optB88-vdW//rev-vdW-DF2 gives the reaction HCOOH* → COOH* + H* on Mo(110) precovered with 2.3 acac per nm² (1.75 nm² cell, acac: acetylacetonate) (remark: the same calculation in rev-vdW-DF2 missed its lab check on clean surfaces' barriers; the layer has a lower arrangement that the search missed; the saddle is mainly another motion than the bond's breaking) an activation barrier from the adsorbed reactant of 0.20 eV and a reverse activation barrier from the separately adsorbed products of 0.46 eV.
r2SCAN+rVV10//rev-vdW-DF2 gives SiH₂Cl₂* → SiHCl₂* + H* on Cl-precovered Ni/Si-terminated NiSi(111) (6.9 Cl/nm²) (1.16 nm² cell) (remark: the same calculation in rev-vdW-DF2 missed its lab check on clean surfaces' barriers; it binds differently on the clean surface) an energy of the transition state less that on the clean surface, both relative to the gas of 0.58 eV.
HSE06 on r2SCAN geometries gives heavily carbon-doped GaP (F-43m, 1.5×10²¹ dopant atoms/cm³ on 6.25% of the gallium sites) (periodic array of neutral dopants, at the undoped r2SCAN lattice, no spin-orbit coupling) (remark: not checked against measurements) an energy of the conduction valley at L relative to the band edge (undoped host) of 0.238 eV and an energy of the conduction valley at Γ relative to the band edge (undoped host) of 0.505 eV.
RPBE ΔSCF on r2SCAN+rVV10 geometries predicts that an O atom (in C11H10Co2O5; bonded to C, and to Ti of the surface; O-C 1.21 Å, O-surface Ti 2.08 Å) of the adsorbed product of the step CCTBA → CO* + C11H10Co2O5* (CCTBA dissociates at its Co-C bond) on pristine TiN (100) facet (coverage 0.86 per nm²) (remark: its lab check passed, but had no case like this; the product may have lower forms) has a core-level O 1s binding energy (from the Fermi level, calibrated to one measured line) of 532.22 eV.
PBEsol on rescaled r2SCAN geometries gives Ar in an interstitial position (Arᵢ) in cubic iridium (Ir) (Fm3̄m, No. 225) (most stable site, Ar next to 4 Ir, Ar taken from Ar gas) (remark: not checked against measurements; the small cell strains the interstitial, raising its energy) a solution energy (without zero-point energy) of 15.50 eV and a solution energy (with zero-point energy from r2SCAN) of 15.58 eV.
r2SCAN ΔSCF on r2SCAN+rVV10 geometries gives a C atom (in C6H18HfN3; bonded to 3 H and N; one of 6 alike) of the adsorbed product of the step O-H* + Hf(NMe2)4 → O-Hf(NMe2)3* + HNMe2 on amorphous HfO₂ surface with OH at an areal density of 6.7 nm⁻² (coverage 0.84 per nm²) (remark: not checked against measurements; one small patch, and a learned potential made the glass; the product may have lower forms) a core-level C 1s binding-energy shift (relative to C bonded to 3 H and N in gaseous Hf(NMe2)4, a mean over 8 such atoms) of -0.72 eV, an initial-state part of the C 1s shift (relative to C bonded to 3 H and N in gaseous Hf(NMe2)4, a mean over 8 such atoms) of -0.01 eV and a final-state (screening) part of the C 1s shift (relative to C bonded to 3 H and N in gaseous Hf(NMe2)4, a mean over 8 such atoms) of -0.71 eV.
DD-r2SCAN predicts that Ge on Ga's site next to Li on Ga's site in wurtzite GaN (P63mc) (in its lowest form at each charge) (remark: not checked against measurements) has a lowest principal value of the elastic dipole (positive if it expands the crystal) (charge -1, Fermi level at the valence band top) of -1.4 eV, a middle principal value of the elastic dipole (positive if it expands the crystal) (charge -1, Fermi level at the valence band top) of -1.1 eV and a highest principal value of the elastic dipole (positive if it expands the crystal) (charge -1, Fermi level at the valence band top) of 1.0 eV.
r²SCAN gives the 48 In atoms in non-crystalline In-Zn oxide of metal composition In:Zn = 2:1 (defect-free, quenched sample 6) (remark: such values missed their lab check, which had only other elements; a learned potential made the glass) a mean size of the quadrupole coupling C_Q of ¹¹⁵In (over all) of 184 MHz, a mean size of the quadrupole coupling C_Q of ¹¹⁵In (over the 18 bonded to 5 O) of 171 MHz and a mean size of the quadrupole coupling C_Q of ¹¹⁵In (over the 28 bonded to 6 O) of 194 MHz.
r2SCAN+rVV10 predicts that a C atom (bonded to 3 H and N; one of 6 alike) of intact adsorbed HfCp(NMe2)3 on bare W(110) surface (coverage 0.88 per nm²) (remark: partly dissociated, with a bond stretched by over 18%) has a height above the adsorbate-free surface's top heavy atom of 5.1 Å.
r²SCAN predicts that Pd at the Σ17 (410)[001] symmetric tilt grain boundary in fcc Cu (one solute atom per 0.79 nm²) (remark: only its sign was checked against measurements) has a Rice-Wang change in the work of separation per solute atom (negative if embrittling) (solute left where the cleavage finds it) of 0.42 eV and a change in the work of separation per area (solute left where the cleavage finds it) of 0.09 J/m².
HSE gives Ag on the Hf site (AgHf) in hafnium zirconate (HfZrO₄) (Cmmm, No. 65) (with the pure elements as reservoirs) (remark: a hybrid suits this metal reservoir poorly; not checked against measurements) a formation energy with Fermi level in mid gap of 10.86 eV, a most stable charge with Fermi level in mid gap of -3 e, a formation energy with Fermi level at valence band top (charge +1) of 12.99 eV, a formation energy with Fermi level at valence band top (charge 0) of 13.74 eV, a formation energy with Fermi level at valence band top (charge -1) of 14.69 eV and a formation energy with Fermi level at valence band top (charge -2) of 16.34 eV.
HISS gives F on N's site with added H near the interface of Si3N4 on the polar faces of GaN (1.2 Å into the GaN from interface 1, the Ga face, (0001), of GaN against Si3N4) (remark: one site in one model; a metastable level in HSE06; includes a wider rearrangement of the stack; its rebonding leaves an atom further out short of a bond; the same calculation in HSE06 missed its lab check) a transition level above valence band of GaN (0/-1) of 3.64 eV.
DD-PBE0 gives interstitial O in amorphous In-Ga-Zn oxide (In:Ga:Zn = 1:4:1) (at a site where it rests at charge 0 as a peroxide ion, with O bonded to Ga at 1.92 Å, Ga at 1.95 Å, and O bonded to Ga at 2.03 Å, Zn at 2.06 Å, Fermi level at the conduction band minimum, against ½O2) (remark: a learned potential made the glass; not checked against measurements, and a related check on crystals missed; one site in one model; includes a lasting rearrangement of the glass) a formation energy (charge -2) of -2.63 eV.
HISS gives Os on Ga's site in zinc-blende GaP (F-43m) (net spin 0 μB at charge +1 and 1 μB at charge 0) (remark: this method missed its lab check) a transition level above valence band (+1/0) of 1.08 eV and a transition level below conduction band (+1/0) of 1.46 eV.
PBEsol ΔSCF on r2SCAN+rVV10 geometries predicts that a surface O atom (bonded to 2 La, and to C of the adsorbate; 1.2 Å above the adsorbate-free surface's top heavy atom) beside reacted hexafluorobutadiene (split into 3 × F (on La) and C4F3 (on La and O)) on clean hexagonal La₂O₃(0001) (coverage 0.83 per nm²) (remark: its lab check passed, but had no case like this; the substrate's O line converged slowly; other products may be lower; a little less sure, as it converged slowly) has a core-level O 1s binding-energy shift (relative to the substrate's own line) of 3.29 eV.
BEEF-vdW on rescaled rev-vdW-DF2 geometries gives interstitial fluorine just below the silicon-terminated (112) surface of tetragonal MoSi₂ (the most weakly bound atom of an adsorbed layer of 9.7 F atoms/nm² (8 per cell), with the others left on the surface, most stable site 2.15 to 4.3 Å deep) (remark: the same calculation in rev-vdW-DF2 missed its lab check on pure metals; a whole plane shifted sideways, so it may depend on the slab's size) an energy relative to F on the surface of 6.10 eV.